Crystal & Space group & Case & Theory & net magnetic moment μ [Bohr magnetons per atom] \\
\hline
Co$_{7}$Au & No. 225 & at the lattice parameters of Co$_{7}$Cu & WC & 1.38 \\